Compound, Symmetry, System, Theory, Result
NbW, "Amm2, #38", +1.6% uniaxial strain along [001], PBEsol, volume 17 Å³ per atom
Nb₂Ir₂GaBi, "I4̄2d, #122", on the lattice of Nb2Co2GaBi, HSE12s, theoretical band gap 1.1 eV
MgCd2HgS4, I-42m, -, vdW-DF3-opt2, theoretical smallest direct gap 1.050 eV
Fe₅Pt₄Ni, "P4/mmm, #123", -, EAM (force field), volume 12 Å³ per atom